DFT results

Task: estimate the HISS result for interstitial H in amorphous In-Mg-O with an In/Mg atomic ratio of 5/1 (remark: a learned potential made the glass; leaves out levels buried in the valence band).
Answer: standard deviation over sites of the filled Kohn-Sham level of H (charge -1) 0.23 eV